| crystal | symmetry | case | theory | remark | work function [eV] |
|---|---|---|---|---|---|
| (101̄0) NiCuSn₂ surface | P3̄m1 | slab thickness = 13.9 Å | r2SCAN+rVV10 | - | 4.50 |
| LaScNi2Si2 | P-3m1 | (11-20) surface, 8.2 Å film | r2SCAN+rVV10 | - | 3.86 |
| Ag₄In₅ | - | (100) surface slab, approximately 10 Å thick, with Au on the outermost In sites | GGA-PBEsol | doubtful: the cells may differ in a second way, such as a distortion that only some of them made, so their differences needn't come from the stated change | 4.29 |
| (110) TiNb surface | Pm3̄m | slab thickness = 18.2 Å | LDA | - | 4.17 |
| TaVCrC2 | R3m | (11-20) surface, 5.9 Å film | HISS | doubtful | 3.81 |
| (101) CaRuB surface | P4/nmm | slab thickness = 10.6 Å | r2SCAN+SOC | - | 3.89 |
| (010) TiCu₂ surface | Cmcm | slab thickness = 4.5 Å | LDA | - | 4.77 |
| (112̄0) Nb₄GeC₂Sb surface | P6̄m2 | slab thickness = 4.9 Å | vdW-DF2 | - | 3.96 |
| YNi2Ga | P63/mmc | (11-20) surface, 10.2 Å film | LDA | - | 4.23 |
| (110) Rh₂CuAl surface | Fm3̄m | slab thickness = 10.4 Å | GGA-PBEsol | - | 4.98 |
| TaPdTe₂ | P2₁/c | isolated sheet, 2 monolayers | LDA | - | 4.58 |
| (100) Ta₈Pt surface | I4/mmm | slab thickness = 19.2 Å | r²SCAN | - | 3.96 |